Within PET-MAD-S 1.6 (machine-learned potential), VNbAl2O8 [No. 51] ((2,2) superlattice) is found to have a Voigt–Reuss–Hill shear modulus of 58.74 GPa, a Young's modulus (Voigt–Reuss–Hill average) of 159.9 GPa, a νH of 0.361, a vL (polycrystal) of 8.324 km s⁻¹, a vt (polycrystal) of 3.879 km s⁻¹ and a Debye temperature from elastic constants of 575.3 K.
RhIrGe2 [No. 26] ((1,1) superlattice) was studied in GGA-PBEsol, where its mean atomic volume equals 15.1 A^3/atom.
Within HSE, CuPd2Hf [No. 123] is found to have a near-Fermi-level density of states (DOS, window half-width ≈ 0.4 eV) of 0.555 states/eV per atom.
Within OFR2, HgAg3Mg2 [No. 164] is found to have a near-Fermi-level density of states (DOS, window half-width ≈ 0.4 eV) of 0.264 states/eV per atom.
Rb2TeSeS4 [No. 1] was studied in HSE, where its average electron effective mass equals 0.90 m0.
Within GGA-PBEsol, FeMnNi2 [No. 47] ((3,3) superlattice) (remark: doubtful) is found to have a mean Mn–neighbor distance (12 nearest neighbors) of 2.490 Å.
Zr3Hf3Ge2N [No. 162] ((2,2) superlattice) was studied in PET-MAD-S 1.6 (machine-learned potential), where its mean atomic volume equals 20.1 A^3/atom.
Ni2VHfGe2 [No. 25] ((1,1) superlattice) was studied in LAK (remark: doubtful: it includes the strain energy of another functional's geometry), where its formation enthalpy equals -0.34 eV atom⁻¹.
ZnMgSe2 [No. 113] ((2,2) superlattice) was studied in MACE-MPA-0+D3(BJ) (machine-learned potential), where its mean atomic volume equals 25.6 A^3/atom.
CdRu2Y3 [No. 123] was studied in r²SCAN, where its formation enthalpy equals -0.41 eV atom⁻¹.
TaNb3Co4 [I4mm] was studied in N12 (remark: doubtful: it includes the strain energy of another functional's geometry), where its formation enthalpy equals -0.10 eV atom⁻¹.
Within r²SCAN, PbInPt5Cu5 [No. 47] ((1,1) superlattice) is found to have a formation enthalpy of -0.19 eV atom⁻¹.
Co4FeW [No. 216] was studied in GGA-PBEsol, where its total magnetic moment per atom equals 0.84 μ_B/atom.
Zn2Sc3Y3N2 [No. 166] ((1,1) superlattice) was studied in PET-MAD-S 1.6 (machine-learned potential), where its Voigt–Reuss–Hill shear modulus equals 67.11 GPa, its Young's modulus (Voigt–Reuss–Hill average) equals 159.8 GPa, its νH equals 0.190, its vL (polycrystal) equals 5.985 km s⁻¹, its vt (polycrystal) equals 3.701 km s⁻¹ and its Debye temperature from elastic constants equals 455.5 K.
CaBaO4 [No. 67] ((2,2) superlattice) was studied in GGA-PBEsol, where its formation enthalpy equals -1.89 eV atom⁻¹.
Within r²SCAN, VCrB2 [Amm2] (3 + 3 superlattice) is found to have a density of 6.016 g/cm³, an average nearest-neighbor distance ⟨dNN⟩ of 1.973 Å, a lattice parameter a of 8.771 Å, a b-axis lattice constant of 2.971 Å, a c of 7.916 Å and a mean Cr–neighbor distance (7 nearest neighbors) of 2.208 Å.
Within GGA-PBEsol, Al2Ni3Ta [No. 123] is found to have a mean atomic volume of 12.4 A^3/atom.
BaCa2Zn2Cd2 [R-3m] was studied in HSEsol, where its near-Fermi-level density of states (DOS, window half-width ≈ 0.4 eV) equals 0.656 states/eV per atom.
Pt3Pd3Nb2 [No. 59] ((2,2) superlattice) was studied in r²SCAN, where its near-Fermi-level density of states (DOS, window half-width ≈ 0.4 eV) equals 0.486 states/eV per atom.
Within LDA (VWN), NbVTe4 [P-3m1] (1 + 1 superlattice) is found to have a computed band gap of 0.00 eV.
SnPb3SeSTe2 [No. 6] ((2,2) superlattice) was studied in HSE (remark: doubtful: the cells may differ in a second way, such as a distortion that only some of them made, so their differences needn't come from the stated change), where its median of the optical transition energies equals 2.687 eV.
Eu2Li2Te2HF [P21/m] (2 + 2 superlattice) was studied in SevenNet-0 (machine-learned potential), where its Voigt–Reuss–Hill shear modulus equals 19.52 GPa, its Young's modulus (Voigt–Reuss–Hill average) equals 50.77 GPa, its νH equals 0.301, its vL (polycrystal) equals 3.436 km s⁻¹, its vt (polycrystal) equals 1.834 km s⁻¹ and its Debye temperature from elastic constants equals 220.3 K.
AlPtCoTi [No. 51] was studied in EAM (force field), where its mean atomic volume equals 14.7 A^3/atom.
Within r2SCAN+D3(BJ), GeSeS [No. 14] ((2,2) superlattice) is found to have a hole effective mass (harmonic mean over directions) of 0.546 m0.
Within r²SCAN, AuPdVTa5 [No. 25] ((3,3) superlattice) is found to have a density of 15.35 g/cm³, an average nearest-neighbor distance ⟨dNN⟩ of 2.631 Å, a lattice parameter a of 5.165 Å, a b-axis lattice constant of 15.49 Å, a c of 5.106 Å and a mean Au–neighbor distance (12 nearest neighbors) of 2.884 Å.
Within mTASK, Al2SeSBrCl [Pm] (1 + 1 superlattice) is found to have a hole effective mass (harmonic mean over directions) of 1.328 m0 and a median of the optical transition energies of 9.999 eV.
Within GGA-PBEsol, Ni2CaGeSi [No. 129] is found to have a near-Fermi-level density of states (DOS, window half-width ≈ 0.4 eV) of 0.567 states/eV per atom.
Within SCAN+rVV10, CuPtBa2 [No. 160] (remark: doubtful: it includes the strain energy of another functional's geometry) is found to have a formation enthalpy of -0.51 eV atom⁻¹.
PtFeNb2Ta2 [No. 65] ((2,2) superlattice) was studied in r²SCAN, where its mean atomic volume equals 16.6 A^3/atom.
Within GGA-PBEsol, RuHfSi [No. 187] is found to have a bulk modulus K of 200 GPa.
Sc2GeTe [No. 166] was studied in PET-OMat-S (machine-learned potential), where its elastic stiffness constant C44 equals 49.66 GPa, its νH equals 0.252, its vL (polycrystal) equals 4.700 km s⁻¹, its vt (polycrystal) equals 2.706 km s⁻¹ and its Debye temperature from elastic constants equals 312.4 K.
Within GGA-PBEsol, PtNiTi4 [No. 123] ((1,1) superlattice) is found to have a Debye temperature from elastic constants of 390.4 K.